baddeleyite-type hafnia, N–Si complex (N_O–Si_Hf), O site (4 × Hf, 2.14–2.25 Å), q = -1 by r²SCAN (remark: such values missed their lab check, which had only other elements; the frozen core may make Hf's shifts 10 to 20% too large) => Hf 4f binding energy shift relative to defect-free bulk in the initial-state approximation (single atom 2.5 Å from the defect centre) -0.31 eV, Hf 4f binding energy shift relative to defect-free bulk in the initial-state approximation (single atom 2.7 Å from the defect centre) -0.27 eV, Hf 4f binding energy shift relative to defect-free bulk in the initial-state approximation (single atom 2.8 Å from the defect centre) -0.35 eV, Hf 4f binding energy shift relative to defect-free bulk in the initial-state approximation (single atom 3.5 Å from the defect centre) -0.15 eV, Hf 4f binding energy shift relative to defect-free bulk in the initial-state approximation (single atom 3.9 Å from the defect centre) -0.44 eV, Hf 4f binding energy shift relative to defect-free bulk in the initial-state approximation (single atom 4.1 Å from the defect centre) -0.45 eV
ordered Hf0.5Zr0.5O2 (space group Pc, No. 7), C–vacancy complex (C_O–Va_O), polar orthorhombic host with alternating hafnium and zirconium (001) planes, +2 charge state, on two oxygen sites, one with 2 Hf neighbors at 2.04–2.14 Å and 1 Zr at 2.17 Å, one with 2 Zr at 2.03–2.16 Å and 1 Hf at 2.13 Å by r²SCAN (remark: such values missed their lab check, which had only other elements; the frozen core may make Hf's shifts 10 to 20% too large) => Hf 4f binding energy shift relative to defect-free bulk in the initial-state approximation (single atom 1.8 Å from the defect centre) -0.19 eV, Hf 4f binding energy shift relative to defect-free bulk in the initial-state approximation (single atom 2.7 Å from the defect centre) 0.02 eV